Computed values

| compound | symmetry | system | method | remark | result | measured |
|---|---|---|---|---|---|---|
| Ta5Fe | P4/mmm, #123 | +2.4% biaxial strain in the (100) plane | PBEsol | without LO-TO splitting | highest zone-center phonon frequency 220 cm⁻¹ | - |
| BiSbAlS4I | Cm, #8 | - | LDA | - | hole mass (harmonic mean over directions) 0.754 m_e | - |
| Ti2S | P63/mmc, #194 | on the lattice of Ti2Se | mBEEF | - | density of states within about 0.2 eV of the Fermi level 0.805 states/eV per atom | - |
| Co3Ni | P-6m2 | - | r²SCAN+rVV10 | - | net magnetic moment 1.51 μB per atom | - |
| Ru2Ni | I4/mmm, #139 | on the lattice of Ru2Pt | r2SCAN | - | resistivity from phonons at 300 K (in the basal plane) 12.95 μΩ cm; resistivity from phonons at 300 K (along c) 20.89 μΩ cm; electron-phonon coupling constant λ 0.519; electrons' mean free path at 300 K 4.203 nm | - |
| CrRh4 | I4/m, #87 | - | MGGAC | - | calculated band gap 0.00 eV | - |
| Sr2ScAuO6 | Fm-3m | - | vdW-DF3-opt1 | - | Poisson's ratio (Hill average) 0.267; longitudinal speed of sound in a polycrystal 6.416 km/s; transverse speed of sound in a polycrystal 3.618 km/s; elastic Debye temperature 511.0 K | - |
| Sn3S4Te2 | P3m1, #156 | - | r²SCAN+rVV10 | - | formation energy -0.37 eV per atom | - |
| MgCd5Te6 | R3, #146 | - | PBEsol | - | volume 34.0 Å³ per atom | - |
| MoRuNiAl | F-43m | - | PET-OMat-S (machine-learned potential) | - | formation energy -0.21 eV per atom | - |
| MgSiO3 post-perovskite | Cmcm | -2% uniaxial strain along [010] | PET-OMat-S+D3(BJ) (machine-learned potential) | - | mean lattice thermal conductivity at 300 K 19.68 W/(m K); mean lattice thermal conductivity at 300 K with a single isotope of each element 20.07 W/(m K) | unstrained MgSiO3 (enstatite, Pbca): thermal conductivity 4.5 W/(m K) (298 K, average of literature measurements, mostly 20-35 C) |
| SrSn2Te3 | P-3m1, #164 | - | TM | - | hole mass (harmonic mean over directions) 0.178 m_e | - |